With r2SCAN+rVV10, we obtain for P-1 HfZrO4(101) [baddeleyite (-101)] on I4/mmm KAgO(110) a work of separation per unit area of 0.842 J/m2, a shortest nearest-neighbour distance across the interface of 2.11 Å and an interface dipole (ID) of 2.51 eV.

Calculations on ThOTe(001) (P4/nmm) on top of MoSe2(0001) (P63/mmc) with r2SCAN+rVV10 yield a work of separation per unit area of 0.287 J/m2, a shortest nearest-neighbour distance across the interface of 3.84 Å and an interface dipole (ID) of -0.0160 eV.

Calculations on YGa2(0001) (P6/mmm) on top of BN(0001) (P63/mmc) with r2SCAN+rVV10 (remark: this method failed a lab check: work of separation) yield a work of separation per unit area of 0.602 J/m2.

With r2SCAN+rVV10, we obtain for Rh(110) (Fm-3m) on top of TiNb3O6(10-11) (R-3) (remark: this method failed a lab check: work of separation) a work of separation per unit area of 1.75 J/m2.

With r2SCAN+rVV10, we obtain for RbCl(110) (Fm-3m) on top of Lu2Si2O7(010) (C2/m) a work of separation per unit area of 1.01 J/m2, a shortest nearest-neighbour distance across the interface of 2.59 Å and an interface dipole (ID) of -0.260 eV.

Calculations on LaZn(110) (Pm-3m) on top of RuSi(110) (P213) with r2SCAN+rVV10 (remark: this method failed a lab check: work of separation) yield a work of separation per unit area of 3.16 J/m2.

Calculations on P-6m2 MoC(10-10) on P63/mmc SrCuAs(10-10) with r2SCAN+rVV10 (remark: this method failed a lab check: work of separation) yield a work of separation per unit area of 1.67 J/m2.

Calculations on TiAl3(001) (I4/mmm) on top of LaRh(010) (Cmcm) with r2SCAN+rVV10 yield a work of separation per unit area of 2.15 J/m2, a shortest nearest-neighbour distance across the interface of 2.56 Å and a contact potential difference (CPD) of 1.60 eV.